gas-phase electron-impact dissociative ionization Ga(CF₃)₂ + e⁻ → CF₃⁺ + Ga(CF₃) + 2e⁻; B2GP-PLYP-D3(BJ)//ωB97X-D3(BJ) (remark: not checked against measurements); 0 K thermochemical limit for the reaction: 10.16 eV